## complex of Pt(C2H5)Cl(CO)2 with Al(C2H5)2Cl formed when PtCl2(CO)2 and Al(C2H5)3 exchange ligands in the gas phase, in the singlet electronic state
ωB97X-D3(BJ) results
entropy at 298 K and 1 bar relative to the separated reactants: -186.4 J/(mol K)
Cl-Al distance (additional bond between the two reactants): 2.38 Å
Cl-Al Mayer bond order (additional bond between the two reactants): 0.51
total Hirshfeld charge on the first reactant's atoms: 0.14 e